Computed values

At the HSEsol level, AlN6Sc5 (space group No. 146) (same cell size and shape as Ga5AlN6) shows a calculated electronic band gap of 4.44 eV.